Crystal & Symmetry & Case & Method & Remark & Result & experimental value \\
\hline
Hf$_3$TaS$_6$Se$_2$ & - & atomically thin sheet, +6% biaxial strain in its plane & DFT-PBEsol & - & E$_{vac}$ − E$_F$ 5.17 eV & - \\
SnGeSi$_4$O$_{12}$ & C2 & at 8 GPa & DFT-PBEsol & - & calculated bandgap energy 3.76 eV & - \\
AgIn$_3$ & Cmmm & - & DFT-r2SCAN & - & density of states N(E) averaged over approximately E$_F$ ± 0.2 eV 0.378 states/eV per atom; average v$_F$ 11.94 10⁵ m/s & - \\
ScAlGa$_6$O$_{12}$ & P1 & -0.75% biaxial strain in the (001) plane & DFT-HSE06 & - & calculated minimum vertical band gap 4.529 eV & - \\
Ti$_2$TaNbCo$_8$ & R3m & +3% uniaxial strain along [11-20] & DFT-r2SCAN & - & calculated bandgap energy 0.00 eV & - \\
L12 YAl$_3$ & - & - & DFT-r2SCAN & - & length of lattice vector a 4.242 Å; density ρ 3.694 g/cm^3; mean NN distance 3.000 Å & YAl3 (phase not stated): density 3.613 g/cm³ (X-ray density) \\
CaMgCoF6 & P-31c & - & DFT-r2SCAN & - & magnetization M 0.33 μB per atom & - \\
Hf$_2$N$_2$IBr & - & atomically thin sheet & DFT-PBE & doubtful & ionisation energy 5.42 eV & - \\
Cs2RbTaO8 & I-42m & +2% biaxial strain in the (001) plane & DFT (LDA) & - & electron effective mass 1.15 mₑ & - \\
Sb$_4$P$_3$I$_3$ & Pm & at 4 GPa & DFT-r2SCAN & - & density of states N(E) averaged over approximately E$_F$ ± 0.4 eV 0.220 states/eV per atom & - \\
InGa$_5$As$_6$ & P31m & - & RPBE & - & calculated minimum vertical band gap 0.474 eV & - \\
CsScCl4 & P42/nmc & - & DFT-PBEsol & - & length of lattice vector a 7.112 Å; cell parameter along the c axis 8.778 Å; density ρ 2.391 g/cm^3; mean NN distance 2.524 Å & - \\
AuSn$_2$ & Fm$\bar{3}$m & on the lattice of IrSn2 & DFT-PBEsol & - & density of states N(E) averaged over approximately E$_F$ ± 0.2 eV 0.473 states/eV per atom; average v$_F$ 9.811 10⁵ m/s & - \\
LaFeNi4 & P-6m2 & +0.75% biaxial strain in the (0001) plane & DFT-PBEsol & - & magnetization M 0.64 μB per atom & - \\
SnSeN$_2$S & I$\bar{4}$m2 & -1% uniaxial strain along [110] & DFT-PBEsol & - & average lateral strain 0.346 % & - \\
h-BN & P6$_3$/mmc & - & r²SCAN+rVV10 & doubtful: it includes the strain energy of another functional's geometry & formation energy per atom -1.45 eV atom⁻¹ & formation enthalpy -60.7 kcal/mol (hexagonal, 298 K, combustion calorimetry) \\
cubic CsPbF$_3$ & Pm$\bar{3}$m & - & DFT-PBEsol & - & calculated bandgap energy 2.74 eV & - \\
Ru$_3$Fe$_3$S$_8$ & R$\bar{3}$m & - & MACE-MPA-0 (machine-learned potential) & - & B$_0$ 110 GPa & - \\
GeHf5N8 & F-43m & - & DFT (LDA) & doubtful & average high-frequency dielectric constant 9.406; static refractive index n(0) averaged over directions 3.067 & - \\
W2Mo2SSe7 & P3m1 & -1.6% biaxial strain in the (0001) plane & GFN1-xTB (tight binding) & - & volume 18.5 Å³ per atom & - \\
ordered MoSe$_{1.5}$Te$_{0.5}$ & P3m1 & +1% biaxial strain in the (0001) plane, other dimensions held & DFT-r2SCAN & doubtful & electron effective mass 0.74 mₑ & - \\
MoNb$_3$O$_8$ & Cm & at 6 GPa & DFT (LDA) & - & length of lattice vector a 12.10 Å; b lattice parameter 3.925 Å; cell parameter along the c axis 6.529 Å; density ρ 5.742 g/cm^3; mean NN distance 1.904 Å; mean first-shell distance at the Nb site 1.957 Å & - \\
Ni3PdInBi & P3m1 & - & DFT-PBEsol & - & ρλ along the c-axis 16.53 10⁻¹⁶ Ω m² & - \\
TaRuNiAl & P4mm & - & DFT-r2SCAN & - & volume 13.9 Å³ per atom & - \\